Computed values

Q: What does r2SCAN+rVV10 give for the ligand transfer F* + Al(CH3)3 → CH3* + AlF(CH3)2, which hands CH3 to a top Al atom (originally bonded to 4 F and 2 O) on AlOF in amorphous form (1.39 nm² supercell) (remark: not checked against measurements; one site of one small amorphous model; the starting site has a lower form)?
A: The binding energy of the reactant on the surface before reaction (negative if bound) is -1.53 eV and the ΔE_rxn (separated reactants → separated products) is 0.18 eV.

Task: estimate the r2SCAN meta-GGA result for an In atom (bonded to 6 O at 2.09 to 2.50 Å) in amorphous In-Zn oxide (In:Zn = 2:1) (defect-free, quenched sample 1) (remark: such values missed their lab check, which had only other elements; a learned potential made the glass).
Answer: ¹¹⁵In NMR quadrupolar coupling parameter C_Q -259 MHz and electric field gradient asymmetry parameter 0.88

Q: What does HSE06-D3(BJ)//r2SCAN+rVV10 with a CCSD(T) cluster correction give for the reaction H* + H* → H2(g) (recombinative desorption) at the two atoms of one dimer (Si-H and Si-H) on H-covered Si(001)-2×1, strained by +1.5% in its plane (2.44 nm² cell) (remark: r2SCAN+rVV10 missed its lab check on barriers)?
A: The reaction barrier is 2.87 eV and the reverse activation barrier measured from the adsorbed final state is 0.74 eV.

Task: estimate the RPBE//r2SCAN+rVV10 result for the reaction O-GaMe2* + O3 → O-GaMe(CH2-OOOH)* (oxidant's insertion; following O-H* + GaMe3 → O-GaMe2* + CH4; the grafted Ga is bonded to one O and one OH of the surface) on α-cristobalite SiO2(101) with 4.9 single silanols per nm² (1.63 nm² cell) (remark: not checked against measurements).
Answer: overall reaction energy, from the separated reactants to the product -1.32 eV and reaction energy for the lowest-energy site found, from separated reactants to product -1.34 eV

Task: estimate the DFT-LDA result for rutile-structured TiO₂ ((110) film at -2% biaxial strain, space group Imma, the ideal rutile cell's axes a ≤ b) (remark: not checked against measurements).
Answer: lattice parameter along the a axis 4.532 Å, cell parameter along the b axis 4.532 Å, length of lattice vector c 2.861 Å, unit-cell volume per formula unit (V/Z) 29.36 Å³ and largest absolute difference between a cell angle and 90° 1.8 °

Task: estimate the r2SCAN meta-GGA result for the indium interstitial in cobalt disilicide (CoSi₂) (Fm3̄m).
Answer: point-defect relaxation volume from a 192-site supercell calculation 20.4 Å³, d_min(defect–Si) 2.57 Å and net atomic charge of the In defect atom from Bader analysis 0.69 e

Task: estimate the rev-vdW-DF2 result for trifluoroacetylacetone (enol) adsorbed on bare RuAl(110) (coverage 1.00 per nm², intact) (remark: the same calculation in r2SCAN+rVV10 missed its lab check).
Answer: binding energy to the surface (negative if bound) -1.84 eV

Q: What does ωB97X-D3(BJ) give for gaseous MoI4 (name: molybdenum tetraiodide)?
A: The energy of zero-point vibrations is 0.081 eV, the lowest harmonic vibrational frequency is 45 cm-1 and the max. harmonic vib. freq. is 292 cm-1.